DFT results

* cubic ZnInSn (space group F4̄3m), (110) facet, d_slab = 4.6 Å: r²SCAN (remark: doubtful) density of states N(E) averaged over approximately E_F ± 0.2 eV 0.506 states/eV per atom
* FeB-type ZrSi, (110) facet, d_slab = 5.0 Å: HSE03 density of states N(E) averaged over approximately E_F ± 0.2 eV 0.355 states/eV per atom